First-principles data

DFT-r2SCAN gives La5ScAg4 [P4/mmm, no. 123] a field gradient Vzz (Sc) of 3.30 ×10²¹ V/m², a field gradient's asymmetry (Sc) of 0.00, a quadrupole coupling size (Sc) of 17.6 MHz and a highest NQR line (Sc) of 3.76 MHz.
r2SCAN+U+rVV10 gives FrMnCl3 [P63/mmc] a field gradient Vzz (Fr) of 7.34 ×10²¹ V/m², a field gradient's asymmetry (Fr) of 0.00, a field gradient Vzz (Mn) of -0.46 ×10²¹ V/m², a field gradient's asymmetry (Mn) of 0.00, a quadrupole coupling size (Mn) of 3.67 MHz and a highest NQR line (Mn) of 1.10 MHz.
DFT-r2SCAN predicts that Fe2ZnC [R3m, no. 160] has a field gradient Vzz (Zn) of -4.54 ×10²¹ V/m², a field gradient's asymmetry (Zn) of 0.00, a quadrupole coupling size (Zn) of 13.4 MHz, a highest NQR line (Zn) of 4.02 MHz, a field gradient Vzz (C) of 0.42 ×10²¹ V/m² and a field gradient's asymmetry (C) of 0.00.
DFT-r2SCAN predicts that Rb2TlIrO4 [I-4m2] has a field gradient Vzz (Tl) of 1.09 ×10²¹ V/m², a field gradient's asymmetry (Tl) of 0.00, a field gradient Vzz (O) of -2.47 ×10²¹ V/m², a field gradient's asymmetry (O) of 0.65, a quadrupole coupling size (O) of 1.53 MHz and a highest NQR line (O) of 0.428 MHz.